DFT results

[HSE06] AgAlO₂ (space group I4̄2d), (110) surface, 5.2 Å film: E_vac − E_CBM = 3.70 eV
[HSE06] Ge₆SnSe₈ (space group R3̄), freestanding sheet, 1 layer: theoretical min. direct gap = 1.525 eV
[PBEsol] Zn₃SSe₂ (space group P3m1), neutral S vacancy (site 1 of 2), 36-atom cell, from the pure elements: defect formation enthalpy ΔH_f = 3.73 eV
[HSE06] Sr₃Ga₂O₆ (space group I4/mmm), (101) surface, 7.6 Å film: E_vac − E_CBM = 2.75 eV